DFT results

r²SCAN+rVV10 gives a T-phase (P42/nmc) Hf0.5Zr0.5O2 (001) film with 8 layers of metal ions and vacuum on both sides (Miller indices referred to a 3.6 × 3.6 × 5.2 Å cell, alternating Hf and Zr planes, 2 O each replaced by 2 F per surface per 26 Å² cell) (remark: not checked against measurements; it may have no barrier to the lower form; only metastable) a surface stress σs parallel to the 5.06 Å side of the cell (+ tensile, − compressive) of -1.76 N/m, a surface stress component perpendicular to the 5.06 Å axis (positive in tension) of -1.84 N/m and a magnitude of the surface stress fxy (x along the 5.06 Å cell edge) of 0.05 N/m.